DFT results

r2SCAN meta-GGA gives Al$_2$CuGaLa in #107 (biaxially strained by -1.5% in the (001) plane) a minimum optical phonon frequency ω$_{min}$ at the Γ point (imaginary modes negative) of 109.9 cm⁻¹.
DFT (PBEsol) gives Ge$_5$S$_2$SnTe$_4$ in #8 (uniaxial [100] strain of -2%) (remark: doubtful: the cells may differ in a second way, such as a distortion that only some of them made, so their differences needn't come from the stated change) a minimum optical phonon frequency ω$_{min}$ at the Γ point (imaginary modes negative) of 41.05 cm⁻¹.
SevenNet-0 (machine-learned potential) gives Au$_3$Cd$_2$Si in #166 (remark: doubtful: it relaxed to a cell whose proportions differ from the given one's by over 8%) a minimum optical phonon frequency ω$_{min}$ at the Γ point (imaginary modes negative) of -37.82 cm⁻¹.
r2SCAN meta-GGA gives BaCa$_2$O$_6$Se in #148 (biaxially strained by -2% in the (0001) plane) a minimum optical phonon frequency ω$_{min}$ at the Γ point (imaginary modes negative) of 92.31 cm⁻¹, an average high-frequency dielectric constant of 3.567, a mean long-wavelength refractive index of 1.889 and a n$_e$ − n$_o$ of -0.012.
vdW-DF3-opt2 gives Ca$_2$CsO$_5$Ta in #71 a minimum optical phonon frequency ω$_{min}$ at the Γ point (imaginary modes negative) of 86.93 cm⁻¹.
PET-OMat-S (machine-learned potential) predicts that Au$_2$Nb$_3$ in #139 (uniaxial [100] strain of +1.5%) has a minimum optical phonon frequency ω$_{min}$ at the Γ point (imaginary modes negative) of 80.82 cm⁻¹.
r2SCAN meta-GGA gives MgO in Fm-3m (+3% shear strain between [001] and [110]) a minimum optical phonon frequency ω$_{min}$ at the Γ point (imaginary modes negative) of 397.2 cm⁻¹.
DFT (PBEsol) gives tetragonal Cd2 Ge1 Si1 Sr2 in P4mm (lattice parameters set to Sr2Mg2SiGe values) a minimum optical phonon frequency ω$_{min}$ at the Γ point (imaginary modes negative) of 83.49 cm⁻¹.